Computed values

1. a free-standing (110) film of 10 cation layers cut from zinc blende (F-43m) ZnO, indexed on a 4.5 × 4.5 × 4.5 Å cell, 2×2 cell, with 3 H2O taken up on each face per 58 Å² cell: r²SCAN+rVV10 (remark: not checked against measurements) mean cation Bader charge in cation layer 1 (counted from the surface, mean of both faces) 1.30 e, mean cation Bader charge in cation layer 2 (counted from the surface, mean of both faces) 1.27 e, mean cation Bader charge in cation layer 3 (counted from the surface, mean of both faces) 1.26 e, mean cation Bader charge in cation layer 4 (counted from the surface, mean of both faces) 1.26 e, mean cation Bader charge in cation layer 5 (counted from the surface, mean of both faces) 1.26 e
2. unsupported (110) nanosheet of 4 cation layers taken from the Pbcn polymorph of GeO2 (isostructural with α-PbO2), indexed in a 4.3 × 5.3 × 4.8 Å basis, double-sided HF adsorption, 2 per side per 33 Å² cell: r²SCAN+rVV10 (remark: not checked against measurements) mean cation Bader charge in cation layer 1 (counted from the surface, mean of both faces) 2.60 e, mean cation Bader charge in cation layer 2 (counted from the surface, mean of both faces) 2.59 e
3. nonpolar o-phase (Pbcn) Hf0.5Zr0.5O2 (101) film with 8 layers of metal ions and vacuum on both sides, indexed with a = 4.9 Å, b = 5.7 Å, c = 5.2 Å, alternating Hf/Zr layers, coverage of 3 H2O per 41 Å² surface cell on each side: r²SCAN+rVV10 (remark: not checked against measurements) mean cation Bader charge in cation layer 1 (counted from the surface, mean of both faces) 2.69 e, mean cation Bader charge in cation layer 2 (counted from the surface, mean of both faces) 2.69 e, mean cation Bader charge in cation layer 3 (counted from the surface, mean of both faces) 2.68 e, mean cation Bader charge in cation layer 4 (counted from the surface, mean of both faces) 2.68 e
4. a free-standing (101) film of 8 cation layers cut from non-polar orthorhombic (Pbcn) HfO2, indexed on a 4.9 × 5.7 × 5.2 Å cell, with 2 H2O taken up on each face per 41 Å² cell: r²SCAN+rVV10 (remark: not checked against measurements) mean cation Bader charge in cation layer 1 (counted from the surface, mean of both faces) 2.64 e, mean cation Bader charge in cation layer 2 (counted from the surface, mean of both faces) 2.69 e, mean cation Bader charge in cation layer 3 (counted from the surface, mean of both faces) 2.67 e, mean cation Bader charge in cation layer 4 (counted from the surface, mean of both faces) 2.67 e